Task: estimate the LDA result for V2Ir [I4/mmm].
Answer: ΔHf -0.36 eV per atom

Task: estimate the SCAN+rVV10 result for NbIr2Al5 [I4/mmm].
Answer: ΔHf -0.81 eV per atom